Computed values

| crystal | case | theory | remark | threshold energy for recoil ejection [eV] | ratio of the recoil energy threshold to the removal energy with atoms held fixed |
|---|---|---|---|---|---|
| chlorine-terminated silicon (100) in the 2×1 reconstruction (one Cl at each end of every dimer) | recoil ejection of Cl from the surface, Cl knocked outward at 0° to the surface normal, no atom higher, 1 Cl-Si bond to the substrate, 1.18 nm² supercell at 0 K | r²SCAN molecular dynamics | this method missed its lab check on differences between elements' cohesive energies | 5.02 | 1.24 |